First-principles data

PtNi2Si (I4/mcm)
functional: MACE-MPA-0 (machine-learned potential)
V/N: 12.2 Å3/atom

Ti2WAl (P4/mmm)
functional: PBEsol
ρ(300 K): 23.4 μΩ-cm